Simulation summary

clean Y2O3(111) surface of the bixbyite phase, reaction Y* + SiBr4(g) → [1 Si in Y's place, with 1 Br adsorbed]* + YBr3(g) at a top Y atom (originally bonded to 5 O), 1.94 nm² cell; rev-vdW-DF2//r2SCAN+rVV10 (remark: not checked against measurements); reaction energy of the conversion -1.96 eV
clean MnO(100) surface, reaction Mn* + NbF5(g) → [1 Nb in Mn's place, with 3 F adsorbed]* + MnF2(g) at a top Mn atom (originally bonded to 5 O), 1.35 nm² cell; RPBE//r2SCAN+rVV10 (remark: not checked against measurements); reaction energy of the conversion 0.03 eV
clean NiO(100) surface, reaction Ni* + B(CH3)3(g) → [1 B in Ni's place, with 1 CH3 adsorbed]* + Ni(CH3)2(g) at a top Ni atom (originally bonded to 5 O), 1.38 nm² cell; HSE06-D3(BJ)//r2SCAN+rVV10 (remark: not checked against measurements; another spin state is close in energy); reaction energy of the conversion 2.81 eV
amorphous SiO2 with 1.4 free OH per nm², reaction Si* + NbCl5(g) → [1 Nb in Si's place, with 1 Cl adsorbed]* + SiCl4(g) at a top Si atom (originally bonded to 4 O), 1.45 nm² cell; rev-vdW-DF2//r2SCAN+rVV10 (remark: not checked against measurements; a state may be metastable; one patch of a glass that a learned potential made; the site is in a strained three-membered ring; the surface is metastable, as it has a lower form); reaction energy of the conversion 0.01 eV
pristine monoclinic ZrO2(-111), reaction Zr* + GeCl4(g) → [1 Ge in Zr's place]* + ZrCl4(g) at a top Zr atom (originally bonded to 6 O), 1.33 nm² cell; r2SCAN+rVV10 (remark: not checked against measurements); reaction energy of the conversion 2.30 eV
clean CaO(100) surface, reaction Ca* + WCl6(g) → [1 W in Ca's place, with 4 Cl adsorbed]* + CaCl2(g) at a top Ca atom (originally bonded to 5 O), 1.37 nm² cell; r2SCAN+rVV10 (remark: not checked against measurements); reaction energy of the conversion -5.62 eV